Simulation summary

Task: estimate the r2SCAN + T-matrix and Boltzmann transport result for carbon-site tellurium (Te$_{\mathrm{C}}$) in 4H-carborundum (4H polytype, quasi-cubic (k) C site, neutral, averaged over directions) (remark: this method missed its lab check; rough, as it's largely extrapolated to long waves).
Answer: κ$_{ph}$ (T = 300 K, n$_{def}$ = 1 × 10²¹ cm⁻³) 44.1 W m-1 K-1